Calculated properties

Within r²SCAN+rVV10, HfS2 (P-3m1) (1T polytype, in shear on (0001) along [-1100], other stresses relaxed) (remark: not checked against measurements; the indices depend on the axes' setting, which may be turned 180° about c from the usual one) is found to have a critical engineering shear strain at the stress peak of 12.2 %.
Within RPBE, NbP (I41md) (NbAs-type structure, in shear on (001) along [110], other stresses relaxed) (remark: not checked against measurements) is found to have a critical engineering shear strain at the stress peak of 21 %.